DFT results

* CaSn2Te3 (P-3m1), +2% biaxial strain in the (0001) plane: DFT-LDA mean atomic volume 31.3 Å^3/atom
* TiMoTaC3 (P3m1), at 16 GPa: DFT (PBEsol) mean atomic volume 9.9 Å^3/atom
* TlHO (P-1): rev-vdW-DF2 mean atomic volume 17.1 Å^3/atom
* ScWMo4 (C2/m), -1% uniaxial strain along [001]: r2SCAN meta-GGA mean atomic volume 16.2 Å^3/atom